Calculated properties

| Crystal | Case | Method | Remark | Average distance from Se to its nearest neighbors [Å] | Se off-centering distance [Å] | Average first-shell distance around the replaced atom in the undoped lattice [Å] |
|---|---|---|---|---|---|---|
| GaAs:Se (F-43m, N_Se = 8.1×10²⁰ cm⁻³, 3.7% of As sites) | neutral dopants in a periodic supercell, lattice constants fixed at the undoped r2SCAN values, -43m site symmetry | DFT-r2SCAN | not checked against measurements | 2.555 | 0.00 | 2.454 |
| GaAs:Se (F-43m, N_Se = 3.4×10²⁰ cm⁻³, 1.56% of As sites) | neutral dopants in a periodic supercell, lattice constants fixed at the undoped r2SCAN values, -43m site symmetry | DFT-r2SCAN | not checked against measurements | 2.559 | 0.00 | 2.454 |